Simulation summary

- rutile TiO₂ with 4 Ti replaced by V, plus 1 Ti vacancy, per 12 formula units, lowest arrangement found, stress-free, space group P1, the ideal rutile cell's axes a ≤ b, single domain at 0 K and fixed strain: PBEsol (remark: the same calculation in r2SCAN+rVV10 missed its lab check; the cell is polar, so this may be a frozen ferroelectric's response; undoped rutile TiO2 comes out much too soft) smallest principal static dielectric constant εs,min 70.9, middle eigenvalue of the static dielectric tensor 101, largest principal static dielectric constant 149